DFT results

| Formula | Symmetry | Case | Functional | Quadrupole coupling eQVzz/h of ⁶⁹Ga [MHz] | Net spin on the atom (in its Voronoi cell) [electrons] |
|---|---|---|---|---|---|
| wurtzite GaN | P63mc | Sc on Ga's site next to interstitial N, charge +2, spin 1/2, about Cs symmetry, nucleus: Ga with 4 N at 1.89 to 2.04 Å, 2.04 Å from the atom with the most spin, mean of 2 alike | r2SCAN on HSE06 geometries | 65.1 | 0.034 |